Calculated properties

| Formula | Symmetry | System | Functional | Remark | Valence band maximum below the vacuum level [eV] |
|---|---|---|---|---|---|
| (100) Rb₄IrO₄ surface | I4/m | film 16.3 angstroms in thickness | DFT-r2SCAN | not the ground state | 1.36 |
| CdSn₂I₆ | C2/m | 2D sheet, layer count 2 | rVV10 | - | 5.86 |
| cadmium diiodide (CdI₂) | - | S-on-I substitution in a sheet, 1 of 24 replaced | DFT (LDA) | - | 6.34 |
| ScInS2 | - | (11-20) film, about 7 Å thick (on the ordered crystal's own axes), with O for the outermost S | DFT-r2SCAN | - | 4.64 |